Simulation summary

| Crystal | Space group | Method | σ_abs/V for a small spherical nanoparticle in water at λ = 400–700 nm [μm²/μm³] | σ_abs/V for a small spherical nanoparticle in water at λ = 700–1350 nm [μm²/μm³] |
|---|---|---|---|---|
| orthorhombic TaNbIrPd | Pmmm | r²SCAN | 12 | 4.8 |
| orthorhombic Sr4Pd3Sn | Pmm2 | r²SCAN | 25 | 9.5 |
| orthorhombic Ag2Au8Al3 | Cmmm | r²SCAN | 20 | 2.7 |
| monoclinic Sc8Se3S4 | C2/m | r²SCAN | 41 | 6.9 |
| PrRhGe3 | I4mm | r²SCAN | 12 | 4.0 |
| tetragonal HfZn2Al | P4/mmm | r²SCAN | 13 | 7.2 |
| Mg5Zn2In4 | Pbam | r²SCAN | 6.7 | 1.3 |
| monoclinic Mg2Cu2In | C2/m | r²SCAN | 13 | 3.7 |
| tetragonal ordered TiFeRhIn0.5Ga0.5 | P-4m2 | r²SCAN | 11 | 4.8 |
| cubic CeIrSi | P2_13 | r²SCAN | 14 | 4.3 |
| ZrTi7N8 | Fm-3m | r²SCAN | 46 | 1.4 |
| orthorhombic Ni2Rh | Cmcm | r²SCAN | 11 | 2.9 |
| YAg2Ga2 | P4/nmm | r²SCAN | 23 | 4.6 |
| orthorhombic ordered Hf0.2Zr0.8 | Imma | r²SCAN | 13 | 4.8 |
| orthorhombic Y4PSe3 | Cmmm | r²SCAN | 29 | 12 |
| Y3MgAl8 | R3m | r²SCAN | 11 | 4.4 |
| trigonal Pt2RhTe6 | P-31m | r2SCAN+rVV10 | 13 | 3.9 |
| trigonal YbMg2Sb2 | P-3m1 | r2SCAN+rVV10 | 3.2 | 1.9 |
| hexagonal Sc4AuInC2 | P-6m2 | r²SCAN | 17 | 7.4 |
| Sc6PdGa5 | Cmmm | r²SCAN | 15 | 4.6 |
| orthorhombic HfZn2Ga2 | Cmcm | r²SCAN | 11 | 4.9 |
| rhombohedral La2SiTe | R-3m | r2SCAN+rVV10 | 13 | 6.8 |
| V2WSi2 | P4/mbm | r²SCAN | 14 | 5.4 |
| La8Zn2In | C2/m | r²SCAN | 16 | 3.7 |